Within r2SCAN+rVV10//PBE0-D3(BJ), the gas-phase reaction Ir2Cl6 → 2 IrCl3 (remark: not checked against measurements; an entropy counts only the lowest spin's states; a ground state's spin is unsure) is found to have a dissociation enthalpy ΔH$_{diss}$ at 298 K of 240.7 kJ mol⁻¹.